First-principles data

When the Mössbauer signal from 119Sn nuclei in RhPd2Sn4 (#12) is calculated with r²SCAN, the mean isomer shift δ with respect to CaSnO3 or SnO2 is 2.09 mm/s. We ran r²SCAN on the 119Sn Mössbauer spectrum of Sr2Pd3Sn4Bi (P-4m2) and found that its mean isomer shift δ with respect to CaSnO3 or SnO2 is 2.02 mm/s. When the Mössbauer signal from 119Sn nuclei in Ba3Mg3Sn8 (#71) is calculated with r²SCAN, the mean isomer shift δ with respect to CaSnO3 or SnO2 is 2.30 mm/s. We ran r²SCAN on the 119Sn Mössbauer spectrum of In12Ga2Sn5 (C2/m) and found that its mean isomer shift δ with respect to CaSnO3 or SnO2 is 2.67 mm/s.